DFT results

- SiO2(101) (α-cristobalite, 4.9 single silanols/nm²), band of the scissor of CH2 bonded to two C (mixed with the bend of CH bonded to two C and Ru; 2 modes per cell) at the reacting site after the step Ru(chd)(CO)3 → Ru(chd)(CO)2* + CO (chd = 1,3-cyclohexadiene), lateral cell size 1.6 nm²: r²SCAN+rVV10 (remark: such values missed their lab check in r2SCAN+rVV10; the product may have lower forms) harmonic wavenumber of the band's lowest mode 1476 cm-1, harmonic wavenumber of the band's highest mode 1500 cm-1
- β-Si3N4(0001) covered with OH (6.0 nm⁻²) and NH (6.0 nm⁻²), band of the antisymmetric Si-N stretch of NH bonded to two Si (mixed with the Si-O stretch of OH bonded to Si; bend of OH bonded to Si; 11 modes per cell), lateral cell size 1.5 nm²: r²SCAN+rVV10 (remark: such values missed their lab check in r2SCAN+rVV10) harmonic wavenumber of the band's lowest mode 903 cm-1, harmonic wavenumber of the band's highest mode 952 cm-1, harmonic wavenumber (as seen by a field normal to the surface) 907 cm-1, harmonic wavenumber (as seen by a field parallel to the surface) 944 cm-1
- OH-terminated amorphous InGaZnO4 (6.9 OH nm⁻²), band of the antisymmetric C-H stretch of CH3 bonded to Si (4 modes per cell) at the reacting site before the step O-H* + O-SiMe2(NMe2)* → (O)2SiMe2* + HNMe2 (earlier: SiMe2(NMe2)2 binds at O-H and loses NMe2 as HNMe2), lateral cell size 1.2 nm²: r²SCAN+rVV10 (remark: such values missed their lab check in r2SCAN+rVV10; one small patch, and a learned potential made the glass) harmonic wavenumber of the band's lowest mode 3076 cm-1, harmonic wavenumber of the band's highest mode 3105 cm-1
- hydroxylated (0001) surface of wurtzite ZnO with 5.6 bridging OH groups per nm², band of the bend of OH bonded to three Zn (the higher in wavenumber of 2 such; 4 modes per cell) at the reacting site before the step O-H* + HfCl4 → O-HfCl3* + HCl, lateral cell size 1.1 nm²: r²SCAN+rVV10 (remark: such values missed their lab check in r2SCAN+rVV10; the slab has an unscreened polarization field) harmonic wavenumber of the band's lowest mode 547 cm-1, harmonic wavenumber of the band's highest mode 593 cm-1